DFT results

HSE06@PBE predicts that AlGaInAs$_{3}$ (P3m1, #156) has a calculated minimum direct band gap of 1.079 eV.
GGA-PBEsol gives the (10-10) face of Ti$_{2}$ZrN$_{3}$ (P-3m1, #164) (5.3 Å thick film) an average nearest-neighbor distance ⟨d$_{NN}$⟩ of 1.943 Å, a slab thickness between the outermost nuclei of 4.147 Å and a closest atom–atom distance of 1.905 Å.
GGA-PBE gives the (11-20) surface of AlBN2 (P3m1) (10.0 Å film) an electron affinity of 2.40 eV.
GGA-PBEsol predicts that Al on the Sn site (Al$_{Sn}$) in ordered Sn$_{0.5}$Ge$_{0.25}$Si$_{0.25}$O$_{2}$ (C2, #5) (substituted fraction x = 1/4) has a cell parameter a of 7.232 Å, a unit-cell parameter b of 7.309 Å, a cell parameter along the c axis of 7.466 Å, a mean dopant–neighbour distance over the 4 closest atoms of 1.754 Å and a relative variation of the volume per atom of 4.109 %.